Simulation summary

formula & system & method & r(Cl–Si) within the adsorbate [angstrom] \\
\hline
SiCl$_4$ on Si-terminated CoSi$_2$(111) with 1.3 iPr-amd nm⁻² preadsorbed & 1.49 nm² cell, iPr-amd: N,N'-diisopropylacetamidinate & rev-vdW-DF2 & 2.04 \\